formula; system; functional; remark; share of sites whose stable charge is 0 [%]; share of sites whose stable charge is +2 [%]
oxygen vacancy (V_O) in low-density amorphous InGaZnO4 (ρ = 4.75 g/cm³); 30 sampled sites that can trap electrons, Fermi level at the conduction band minimum; HSE; "a learned potential made the glass; not checked against measurements"; 87; 13